Calculated properties

formula & case & functional & remark & ⁷¹Ga QCC (C_Q) [MHz] \\
\hline
a-InGaZnO$_{4}$ & Ga atom (bonded to 4 O; 3.73 Å from the defect) at an O vacancy holding one H (charge -1; as H on metal; the missing O was bonded to 2 Ga and 1 Zn; nearest metals Ga at 1.9 Å, Zn at 2.5 Å, Ga at 2.9 Å, Ga at 3.1 Å and In at 3.6 Å) & LAK on r²SCAN geometries & such values missed their lab check; a learned potential made the glass; metals trap two of the electrons, and in HSE06 such forms are almost never as stable as charge +1; includes a lasting rearrangement of the glass & 11.6 \\